r2SCAN meta-GGA gives CaAg deposited on GaAs(100) an interface energy of -1.36 J/m². r2SCAN+rVV10 gives Ga<sub>2</sub>AsP(100) [zincblende (110)]/monoclinic Al<sub>2</sub>O<sub>3</sub>(100) a work of separation of 0.31 J/m², a shortest distance across of 2.08 Å and an interface dipole of 0.25 eV. r2SCAN meta-GGA predicts that Mn3Ir on amorphous Al2O3 (remark: a learned potential made the glass; this method failed a lab check: effective work function on HfO₂) has an effective work function of 4.651 eV. r2SCAN+rVV10 with HSE06 band edges predicts that NiSi<sub>2</sub>(110)/1L BiOCl (remark: this method failed a lab check: a barrier's change between two contacts, against spectra) has a hole barrier of 3.603 eV. r2SCAN+rVV10 gives WSi<sub>2</sub>(001)/Ca<sub>2</sub>Si(001) (remark: this method failed a lab check: work of separation) a work of separation of 1.98 J/m². r2SCAN with hybrid band edges gives the interface between a-Zr<sub>0.6</sub>Ca<sub>0.4</sub>O<sub>1.6</sub> and InGaP<sub>2</sub> (remark: a learned potential made the glass; this method failed its lab check) an electron barrier of 1.69 eV and a hole barrier of 2.365 eV. r2SCAN+rVV10 with HSE06 band edges gives P6/mmm TaB2(10-11) on R-3 Zn2SiO4(21-31) (remark: this method failed a lab check: a barrier's change between two metals on one substrate) an electron barrier of 1.45 eV and a hole barrier of 3.40 eV. r2SCAN with hybrid band edges gives amorphous Mg0.6Y0.4O1.2 on GaN (remark: a learned potential made the glass) a hole barrier of 1.618 eV. r2SCAN+rVV10 gives Ba<sub>4</sub>Ta<sub>2</sub>O<sub>9</sub>(0001)/ZnGeP<sub>2</sub>(101) a work of separation of 0.66 J/m², a shortest distance across of 1.93 Å and an interface dipole of -2.35 eV. r2SCAN+rVV10 predicts that V<sub>3</sub>Sn(111)/Li<sub>2</sub>Te(111) (remark: this method failed a lab check: work of separation) has a work of separation of 1.11 J/m². HSE06 hybrid DFT gives Co substituting for Ti at the interface between C49-TiSi<sub>2</sub>(010) and Si<sub>0.5</sub>Ge<sub>0.5</sub>(001) (at a coverage of 1.62 × 10¹⁴ atoms cm⁻²) (remark: another sort of site lies lower; an idealized interface; the same calculation in r2SCAN failed its lab check) an energy relative to the main interface site (in place of Ti, in the second atomic layer of C49-TiSi2) of 0.00 eV and an energy relative to the main interface site (in place of Ti, in the interior of C49-TiSi2) of 1.65 eV. dielectric-dependent PBE0 predicts that the interface between a-SrO and 1L WS<sub>2</sub> (remark: a learned potential made the glass; this method failed its lab check) has a calculated insulator gap of 4.125 eV. r2SCAN meta-GGA predicts that an Al<sub>3</sub>Ga electrode on a-HfSiO<sub>4</sub> (remark: a learned potential made the glass; this method failed a lab check: effective work function on HfO₂) has an effective work function of 4.024 eV. r2SCAN meta-GGA predicts that interfacial Cl interstitial, NiSi<sub>0.5</sub>Ge<sub>0.5</sub>(10-1) on Si<sub>0.5</sub>Ge<sub>0.5</sub>(111) (at a coverage of 1.88 × 10¹⁴ atoms cm⁻²) (remark: an idealized interface; this method failed its lab check) has an energy relative to the main interface site (as an interstitial, in the interior of Si0.5Ge0.5) of 2.26 eV, an energy relative to the main interface site (as an interstitial, in the interface) of 0.00 eV and an energy relative to the main interface site (as an interstitial, in the interior of NiSi0.5Ge0.5) of 3.81 eV. r2SCAN meta-GGA gives RhSb deposited on CdSe(000-1) an interface energy of 0.82 J/m². r2SCAN+rVV10 gives AgInS<sub>2</sub>(103) on AgAlSe<sub>2</sub>(103), lattice match 4 (remark: not checked against measurements) a valence offset (film less substrate) of -0.02 eV and a conduction offset (film less substrate) of -1.00 eV.